DFT results

| formula | system | functional | remark | ⁷¹Ga quadrupolar coupling constant C_Q [MHz] |
|---|---|---|---|---|
| amorphous InGaZnO4 | Ga atom (bonded to 4 O; 2.38 Å from the defect) at interstitial H (charge -1; as a hydroxyl; nearest metals Zn at 2.2 Å, Ga at 2.4 Å, Ga at 2.6 Å, In at 2.7 Å and Ga at 3.1 Å) | LAK on r²SCAN geometries | such values missed their lab check; a learned potential made the glass; the structure isn't a minimum in HSE06; metals trap two of the electrons, and in HSE06 such forms are almost never as stable as charge +1; includes a lasting rearrangement of the glass; the sign means little, as η is near 1 | -10.4 |